- tetragonal Er$_2$P$_3$N$_7$ [P$\bar{4}$2$_1$m]: r2SCAN (remark: 4f levels left out) energy above the convex hull 0.0 meV atom⁻¹, volumetric mass density 6.54 g/cm^3
- Li3ZrV2S6 [C2/m]: HSE06 calculated band gap E$_g$ 1.12 eV
- monoclinic In$_3$MoO$_7$ [P2$_1$]: r2SCAN+U electron effective mass 0.33 m0
- La6Rh3Cu [P21/m]: r2SCAN heat of formation -0.53 eV atom⁻¹
- tetragonal Sr$_2$MnRh$_3$Ge$_4$ [P$\bar{4}$m2]: r2SCAN (remark: metallic, and in good metals electrons carry most of the heat) bulk-to-shear modulus ratio 3.20, compressional wave velocity 4.35 km s⁻¹, v$_t$ 2.04 km s⁻¹, average speed of sound 2.30 km s⁻¹, T$_{Debye}$ 256 K, amorphous limit of the lattice thermal conductivity 0.66 W/(m·K)
- C₃H₂AgN₃O₂ [P2₁/c]: r2SCAN+rVV10 electron effective mass parallel to the layers 3.0 m0, electron density-of-states effective mass 3.5 m0, conduction-band effective DOS at 300 K 1.6e+20 cm⁻³, ΔE to next CB 0.12 eV, effective mass of holes 11 m0, in-plane effective mass of holes 7.2 m0
- tetragonal Cs$_2$TaAt$_6$ [I4/mmm]: r2SCAN+rVV10 in-plane (ab) hole effective mass 1.1 m0
- rhombohedral Ta$_2$MnFe$_3$ [R$\bar{3}$m]: r2SCAN zz component of the Ta electric-field-gradient tensor in its principal axis system -0.93 ×10²¹ V/m², EFG asymmetry parameter η at the Ta site 0.00, Ta quadrupolar coupling constant C$_Q$ (absolute value) 71.4 MHz, highest-frequency Ta NQR line 15.3 MHz, zz component of the Mn electric-field-gradient tensor in its principal axis system -3.71 ×10²¹ V/m², EFG asymmetry parameter η at the Mn site 0.00
- orthorhombic Ca$_2$MnTcN$_4$ [Pmmn]: r2SCAN average net Bader charge per Ca atom 1.49 e, average net Bader charge per Mn atom 1.28 e, average net Bader charge per Tc atom 1.69 e, average net Bader charge per N atom -1.48 e
- orthorhombic HgUO$_4$ [Cmmm]: r2SCAN+rVV10 shifted to the HSE06 gap direct absorption onset at α = 1 μm⁻¹ 3.82 eV, calculated E$_{onset}$ − E$_g$ 0.39 eV, direct absorption onset at α = 10 μm⁻¹ 4.10 eV, coefficient of direct absorption for 589 nm light 0.00 per μm, ideal PCE at 0.5 μm absorber thickness (direct transitions only) 0.3 %
- Y8PtSe4S3 [R-3m]: r2SCAN bulk modulus 80 GPa
- tetragonal Nb$_5$Mo$_4$Cu [P4/mmm]: r2SCAN plasma frequency ω$_p$ 5.15 eV, root-mean-square Fermi velocity 4.69 ×10⁵ m/s, figure of merit ρ$_{0λ}$ 10.0 ×10⁻¹⁶ Ω m², smallest intraband plasma frequency 3.86 eV, maximum plasma energy ħω_p 5.69 eV, ρ$_{0λ}$ along the best axis 8.19 ×10⁻¹⁶ Ω m²
- orthorhombic Mg$_3$Ag$_2$Zn [Cmmm]: r2SCAN interband ε$_2$ at 3 eV 3.6, interband ε$_2$ at 5 eV 1.9
- monoclinic VW$_4$Mo [C2/m]: r2SCAN heat of formation -0.07 eV atom⁻¹
- orthorhombic Ca$_3$Ru$_2$Ga$_9$ [Immm]: r2SCAN absorption cross section per particle volume (C$_{abs}$/V) for a small sphere immersed in water, 400 to 700 nm 14 μm²/μm³, absorption cross section per particle volume (C$_{abs}$/V) for a small sphere immersed in water, 700 to 1350 nm 6.1 μm²/μm³
- tetragonal ZrRhPdZn [I$\bar{4}$m2]: r2SCAN single-crystal elastic constant C11 215 GPa, single-crystal elastic constant C12 151 GPa, single-crystal elastic constant C13 149 GPa, single-crystal elastic constant C33 240 GPa, single-crystal elastic constant C44 77.2 GPa, single-crystal elastic constant C66 108 GPa
- rhombohedral Ra$_2$AmB$_6$O$_{12}$ [R$\bar{3}$]: r2SCAN O 2p electron count per atom (filled states) 4.4, centre of gravity of the occupied O 2p states with respect to the Fermi energy -7.16 eV
- tetragonal Ba$_2$ScZn$_3$Sn$_4$ [P$\bar{4}$m2]: r2SCAN ρ × λ (worst axis) 98.7 ×10⁻¹⁶ Ω m²
- triclinic C$_5$H$_{14}$Cl$_4$N$_3$Sb [P$\bar{1}$]: r2SCAN+rVV10 single-crystal elastic constant C44 5.1 GPa, single-crystal elastic constant C55 5.8 GPa, single-crystal elastic constant C66 4.6 GPa, single-crystal elastic constant C14 2.3 GPa, single-crystal elastic constant C15 -0.9 GPa, single-crystal elastic constant C16 -0.4 GPa
- V11Ga [Immm]: r2SCAN V 3d projected DOS at the Fermi level (states/eV per V atom) 1.15, Ga 4s projected DOS at the Fermi level (states/eV per Ga atom) 0.039, Ga 4p projected DOS at the Fermi level (states/eV per Ga atom) 0.25
- Zr2FeIr3Si4 [P-4m2]: r2SCAN absolute value of the spin moment μ$_S$ at the Fe site (SOC included) 1.82 Bohr magnetons
- monoclinic Ba$_5$Rh$_2$ [C2/c]: r2SCAN ρ × λ (worst axis) 58.2 ×10⁻¹⁶ Ω m²
- orthorhombic CsTiS$_2$ [Ama2]: HSE06 calculated band gap E$_g$ 1.89 eV
- Mg3Rh4Bi [R-3m]: r2SCAN Rh 4d projected DOS at the Fermi level (states/eV per Rh atom) 0.33, Bi 6s projected DOS at the Fermi level (states/eV per Bi atom) 0.039, Bi 6p projected DOS at the Fermi level (states/eV per Bi atom) 0.16